First-principles data

crystal; theory; remark; ΔE of dissociation at 0 K [eV]
gas-phase dissociation InMe2(SiH3)⁺ → InMe(SiH3)⁺ + CH3; ωB97M-V//ωB97X-D3(BJ); not checked against measurements; 0.60
gas-phase dissociation Ru(NMe2)3⁺ → Ru(NMe2)2⁺ + NMe2; ωB97M-V//ωB97X-D3(BJ); not checked against measurements; 2.90